First-principles data

r2SCAN with HSE06 band edges predicts that Cu on Zr's site in monoclinic ZrO2 (P21/c) (in the growth that favours it most, with chemical potentials relative to the elements of -0.47 eV for Cu and -9.04 eV for Zr) (remark: not checked against measurements) has a defect formation energy ΔH_D,q (q = 0, E_F = E_V) of 3.59 eV.